Simulation summary

We ran DFT-r2SCAN on EuHfIr2Pt4 (I4/mmm) and found that its magnetic moment is 0.00 μB/atom.
We ran DFT-PBE on tetragonal Pd$_{8}$Al (No. 139) and found that its magnetic moment is 0.00 μB/atom.
We ran DFT-r2SCAN on tetragonal Mg$_{2}$SbN$_{3}$ (No. 136) and found that its magnetic moment is 0.00 μB/atom.
When triclinic Sb$_{3}$O$_{2}$ClF$_{4}$ (No. 2) is calculated with r2SCAN+rVV10, the magnetic moment is 0.00 μB/atom.